Q: What does r²SCAN give for Sc3InN4 (Pmmm) (-2.4% biaxial strain in the (010) plane)?
A: The longest distance from Sc to its first shell of neighbours is 2.320 Å and the strain normal to the (010) plane is 1.769 %.